DFT results

* In-Zn-O in the amorphous phase (In:Zn at. ratio 1:5), O atom (bonded to 1 In and 3 Zn; 2.69 Å from the defect) at an O vacancy (charge 0; the missing O was bonded to 1 In and 3 Zn; nearest metals Zn at 1.6 Å, Zn at 2.1 Å, Zn at 2.3 Å, In at 2.6 Å and Zn at 3.3 Å): HSE06 on r²SCAN geometries (remark: such values missed their lab check; a learned potential made the glass) ¹⁷O quadrupolar coupling constant C_Q 3.34 MHz
* amorphous In-Zn oxide (In:Zn = 1:2), O atom (bonded to 3 In and 1 Zn; 2.86 Å from the defect) at interstitial H (charge +1; as a hydroxyl; nearest metals Zn at 2.3 Å, Zn at 2.4 Å, Zn at 2.6 Å, Zn at 2.6 Å and Zn at 2.6 Å): LAK on r²SCAN geometries (remark: such values missed their lab check; a learned potential made the glass; the sign means little, as η is near 1) ¹⁷O quadrupolar coupling constant C_Q -2.17 MHz
* In-Zn-O in the amorphous phase (In:Zn at. ratio 2:1), O atom (bonded to 3 In and 1 Zn; 2.73 Å from the defect) at an O vacancy holding one H (charge -1; as H on metal; the missing O was bonded to 3 In; nearest metals In at 1.9 Å, In at 2.0 Å, In at 2.7 Å, Zn at 3.0 Å and Zn at 3.1 Å): HSE06 on r²SCAN geometries (remark: such values missed their lab check; a learned potential made the glass; it may ionize in a larger cell; metals trap two of the electrons, and in HSE06 such forms are almost never as stable as charge +1) ¹⁷O quadrupolar coupling constant C_Q 4.72 MHz
* Ga-Zn-O in the amorphous phase (Ga:Zn at. ratio 5:1), O atom (bonded to 2 Ga and 1 Zn; 2.66 Å from the defect) at an O vacancy holding one H (charge +1; as H on metal; the missing O was bonded to 3 Ga; nearest metals Ga at 1.9 Å, Ga at 2.0 Å, Ga at 2.3 Å, Ga at 3.4 Å and Ga at 3.4 Å): HSE06 on r²SCAN geometries (remark: such values missed their lab check; a learned potential made the glass) ¹⁷O quadrupolar coupling constant C_Q 5.94 MHz
* In$_{2}$O$_{3}$ in the amorphous state, O atom (bonded to 4 In; 3.97 Å from the defect) at an O vacancy holding one H (charge +1; as H on metal; the missing O was bonded to 4 In; nearest metals In at 1.9 Å, In at 2.2 Å, In at 2.2 Å, In at 2.7 Å and In at 3.4 Å): LAK on r²SCAN geometries (remark: such values missed their lab check; a learned potential made the glass) ¹⁷O quadrupolar coupling constant C_Q -0.92 MHz
* Ga-Zn-O in the amorphous phase (Ga:Zn at. ratio 1:1), O atom (bonded to 1 Ga and 2 Zn; 3.57 Å from the defect) at an O vacancy (charge +2; the missing O was bonded to 3 Ga; nearest metals Ga at 1.8 Å, Ga at 1.8 Å, Ga at 2.3 Å, Zn at 3.3 Å and Zn at 3.4 Å): HSE06 on r²SCAN geometries (remark: such values missed their lab check; a learned potential made the glass; includes a lasting rearrangement of the glass) ¹⁷O quadrupolar coupling constant C_Q 4.41 MHz
* amorphous In-Ga-Zn oxide (In:Ga:Zn = 4:1:1), O atom (bonded to 2 In and 1 Zn at 2.00 to 2.11 Å), defect-free, quenched sample 6: DFT-r2SCAN (remark: such values missed their lab check; a learned potential made the glass) ¹⁷O quadrupolar coupling constant C_Q 3.55 MHz, EFG tensor asymmetry 0.73
* amorphous In-Ga oxide (In:Ga = 1:1), O atom (bonded to 2 In and 1 Ga; 3.28 Å from the defect) at an O vacancy (charge +2; the missing O was bonded to 3 In and 1 Ga; nearest metals In at 2.0 Å, In at 2.1 Å, Ga at 2.3 Å, In at 2.5 Å and Ga at 3.3 Å): HSE06 on r²SCAN geometries (remark: such values missed their lab check; a learned potential made the glass) ¹⁷O quadrupolar coupling constant C_Q 2.52 MHz
* non-crystalline In–Ga–Zn oxide with [In]:[Ga]:[Zn] = 1:4:1, O atom (bonded to 1 Ga and 2 Zn; 2.44 Å from the defect) at an O vacancy holding one H (charge -1; as H on metal; the missing O was bonded to 3 Ga and 1 Zn; nearest metals Ga at 1.5 Å, Ga at 1.8 Å, Zn at 2.2 Å, Ga at 2.4 Å and Zn at 3.4 Å): DFT-r2SCAN (remark: such values missed their lab check; a learned potential made the glass; it may ionize in a larger cell; metals trap two of the electrons, and in HSE06 such forms are almost never as stable as charge +1) ¹⁷O quadrupolar coupling constant C_Q 5.32 MHz, EFG tensor asymmetry 0.31
* non-crystalline In–Ga–Zn oxide with [In]:[Ga]:[Zn] = 5:1:6, O atom (bonded to 3 In and 1 Zn at 1.98 to 2.28 Å), quenched structure 7, no defects: HSE06 on r²SCAN geometries (remark: such values missed their lab check; a learned potential made the glass) ¹⁷O quadrupolar coupling constant C_Q -1.75 MHz
* non-crystalline In–Ga–Zn oxide with [In]:[Ga]:[Zn] = 1:3:6, O atom (bonded to 1 In, 1 Ga and 2 Zn; 3.70 Å from the defect) at an O vacancy (charge 0; the missing O was bonded to 1 Ga and 3 Zn; nearest metals Zn at 1.7 Å, Zn at 1.7 Å, Zn at 1.9 Å, Ga at 2.1 Å and Ga at 3.3 Å): LAK on r²SCAN geometries (remark: such values missed their lab check; a learned potential made the glass) ¹⁷O quadrupolar coupling constant C_Q 2.90 MHz
* In-Ga-O in the amorphous phase (In:Ga at. ratio 1:5), O atom (bonded to 2 In and 1 Ga; 3.68 Å from the defect) at an O vacancy holding one H (charge -1; as H on metal; the missing O was bonded to 1 In and 2 Ga; nearest metals Ga at 1.8 Å, In at 2.1 Å, Ga at 2.1 Å, Ga at 3.4 Å and Ga at 3.6 Å): LAK on r²SCAN geometries (remark: such values missed their lab check; a learned potential made the glass; metals trap two of the electrons, and in HSE06 such forms are almost never as stable as charge +1) ¹⁷O quadrupolar coupling constant C_Q 5.17 MHz